When the aqueous cleavage of the Si-N bond of Si(OH)3-NHSiH3 (a cluster model of silicon nitride) by water (4 further explicit waters, in pure water, associative path) is calculated with PBE0-D3(BJ)/SMD//B3LYP-D4 (remark: this method missed its lab check), the Gibbs free energy change from the separated reactants to the product complex at 25 °C is -20.9 kJ mol⁻¹.

When the aqueous cleavage of the B-O bond of B(OH)2-OSi(OH)3 (a cluster model of borosilicate glass) by HCl (3 further explicit waters, etchant at 1 mol/L, its parts already together, associative path) is calculated with ωB97M-V/C-PCM//B3LYP-D4 (remark: this method missed its lab check), the Gibbs free energy change from the separated reactants to the product complex at 25 °C is 54.8 kJ mol⁻¹.

We ran PBE0-D3(BJ)/SMD//B3LYP-D4 on the reaction of the HF₂⁻ anion with AlCl₂(H₂O)–NHAl(OH)₂(H₂O) (model compound for AlN) that cleaves the Al–N linkage in water (3 extra explicit H2O, [etchant] = 1 M, incoming ligand coordinates to the metal first) (remark: this method missed its lab check; includes the metal's uptake of water; the metal may hold too few waters; forms with a further bridge, which can be much lower, were left out) and found that its Gibbs free energy change from the separated reactants to the product complex at 25 °C is -94.5 kJ mol⁻¹.

We ran ωB97M-V/SMD//B3LYP-D4 on the aqueous cleavage of the Mo-O bond of MoO2(OH)-OMoO2OH (a cluster model of MoO3) by two HF (3 further explicit waters, etchant at 1 mol/L, its parts already together, a path on which the metal first binds the new group) (remark: this method missed its lab check; includes the metal's uptake of water; the metal may hold too few waters; forms with a further bridge, which can be much lower, were left out) and found that its Gibbs free energy change from the separated reactants to the product complex at 25 °C is -19.0 kJ mol⁻¹.